Simulation summary

crystal	space group	method	result
orthorhombic SeO2	Pna21	vdW-DF-cx	total magnetic moment per atom 0.00 μB per atom
monoclinic Ni5Pd7(30-2) surface	C2/m	r2SCAN	workfunction 4.77 eV